Calculated properties

Q: What does HSE06 give for the complex formed by substitutional aluminum on the silicon site and an oxygen-on-nitrogen antisite defect in sinoite (N2OSi2) (charge +1, spin 1/2, about C1 symmetry, nucleus: N with 2 Si at 1.76 to 1.78 Å and 1 Al at 1.90 Å, with the most spin)?
A: The net p spin on the atom (in its PAW sphere) is 0.489 electrons.

Task: estimate the HSE06 result for Mn on Zr's site in monoclinic ZrO2 (space group P21/c) (charge +2, spin 1/2, about C1 symmetry, nucleus: O with 3 Zr at 2.06 to 2.14 Å, 5.3 Å from the atom with the most spin) (remark: the ground state is unsure; may be spin-contaminated).
Answer: net p spin on the atom (in its PAW sphere) -0.062 electrons

Task: estimate the HSE06 result for the complex formed by substitutional sulfur on the oxygen site and copper in an interstitial position in baddeleyite-type HfO2 (charge +2, spin 1/2, on the O site with 3 Hf at a mean 2.08 Å, about C1 symmetry, nucleus: O with 1 Cu at 1.93 Å and 3 Hf at 2.12 to 2.26 Å, 1.93 Å from the atom with the most spin).
Answer: net p spin on the atom (in its PAW sphere) 0.069 electrons

Q: What does HSE06 give for Y on Al's site next to a vacancy of Al in wurtzite AlN (space group P63mc) (charge 0, spin 3/2, about Cs symmetry, nucleus: N with 2 Al at 1.82 Å and 1 Y at 2.16 Å, 3.29 Å from the atom with the most spin)?
A: The net p spin on the atom (in its PAW sphere) is 0.486 electrons.

Q: What does HSE06 give for the complex formed by substitutional zirconium on the lanthanum site and a native oxygen interstitial in A-type La2O3 (charge +2, spin 1/2, about C1 symmetry, nucleus: O with 4 La at 2.37 to 2.40 Å, 2.76 Å from the atom with the most spin)?
A: The net p spin on the atom (in its PAW sphere) is 0.031 electrons.

Q: What does HSE06 give for Si on Y's site in cubic Y2O3 (space group Ia-3) (charge +2, spin 1/2, on the Y site with 6 O at a mean 2.28 Å, about C1 symmetry, nucleus: O with 1 Si at 1.68 Å and 3 Y at 2.48 to 2.78 Å, 2.75 Å from the atom with the most spin)?
A: The net p spin on the atom (in its PAW sphere) is 0.049 electrons.

Q: What does HSE06 give for the complex formed by substitutional aluminum on the silicon site and substitutional tin on the silicon site in quartz (O2Si) (space group P3_221, no. 154) (charge +1, spin 1, about C1 symmetry, nucleus: O with 2 Si at 1.59 to 1.64 Å, 4.72 Å from the atom with the most spin) (remark: HSE06, which gave the structure, may spread the hole too far)?
A: The net p spin on the atom (in its PAW sphere) is 0.078 electrons.

Q: What does HSE06 give for substitutional cobalt on the hafnium site in HfO4Zr (space group Pc, no. 7) (polar orthorhombic phase, Hf and Zr in alternate (001) planes, charge +1, spin 1, about C1 symmetry, nucleus: O with 1 Co at 1.89 Å, 1 Zr at 2.48 Å and 1 Hf at 2.55 Å, 1.89 Å from the atom with the most spin) (remark: a lower, rearranged state exists; the ground state is unsure)?
A: The net p spin on the atom (in its PAW sphere) is 0.705 electrons.

Task: estimate the HSE06 result for substitutional arsenic on the gallium site in β-Ga2O3 (space group C2/m, no. 12) (charge +1, spin 1/2, on the Ga site with 4 O at a mean 1.84 Å, about Cs symmetry, nucleus: O with 1 As at 1.77 Å and 2 Ga at 1.90 to 2.11 Å, 1.77 Å from the atom with the most spin, mean of 2 alike) (remark: this charge is never the stable one).
Answer: net p spin on the atom (in its PAW sphere) 0.042 electrons

Q: What does HSE06 give for substitutional rhodium on the aluminum site in α-Al2O3 (space group R-3c, no. 167) (charge +2, spin 1, about C1 symmetry, nucleus: O with 3 Al at 1.91 to 2.08 Å and 1 Rh at 1.94 Å, 1.94 Å from the atom with the most spin)?
A: The net p spin on the atom (in its PAW sphere) is 0.055 electrons.

Task: estimate the HSE06 result for Rh on Zn's site in wurtzite ZnO (space group P63mc) (charge 0, spin 3/2, about C3v symmetry, nucleus: O with 3 Zn at 1.96 Å and 1 Rh at 2.12 Å, 2.12 Å from the atom with the most spin, mean of 3 alike).
Answer: net p spin on the atom (in its PAW sphere) 0.109 electrons

Q: What does HSE06 give for the complex formed by substitutional fluorine on the oxygen site and substitutional zinc on the indium site in bixbyite In2O3 (charge +1, spin 1/2, on the In site with 6 O at a mean 2.19 Å, about C1 symmetry, nucleus: O with 1 Zn at 2.06 Å and 3 In at 2.22 to 2.38 Å, with the most spin)?
A: The net p spin on the atom (in its PAW sphere) is 0.380 electrons.

Q: What does HSE06 give for the complex formed by substitutional boron on the gallium site and substitutional zinc on the gallium site in GaN (charge 0, spin 1/2, about C1 symmetry, nucleus: N with 4 Ga at 1.94 to 1.96 Å, 2.98 Å from the atom with the most spin)?
A: The net p spin on the atom (in its PAW sphere) is 0.032 electrons.

Q: What does HSE06 give for the complex formed by substitutional boron on the silicon site and a silicon-on-nitrogen antisite defect in beta-N4Si3 (charge +1, spin 1/2, on the N site with 3 Si at a mean 1.73 Å, about C1 symmetry, nucleus: N with 1 B at 1.55 Å and 2 Si at 1.74 to 1.75 Å, 2.54 Å from the atom with the most spin)?
A: The net p spin on the atom (in its PAW sphere) is 0.079 electrons.

Task: estimate the HSE06 result for the complex formed by substitutional carbon on the boron site and substitutional magnesium on the boron site in h-BN (at the measured lattice, charge -1, spin 1/2, about C1 symmetry, nucleus: N with 1 C at 1.43 Å and 2 B at 1.44 to 1.51 Å, 1.43 Å from the atom with the most spin) (remark: this charge is never the stable one).
Answer: net p spin on the atom (in its PAW sphere) -0.014 electrons

Q: What does HSE06 give for the complex formed by substitutional boron on the silicon site and an oxygen-site vacancy in HfO4Si (space group I4_1/amd, no. 141) (charge 0, spin 1/2, about Cs symmetry, nucleus: O with 1 Si at 1.63 Å and 2 Hf at 2.10 to 2.26 Å, 2.1 Å from the atom with the most spin)?
A: The net p spin on the atom (in its PAW sphere) is 0.005 electrons.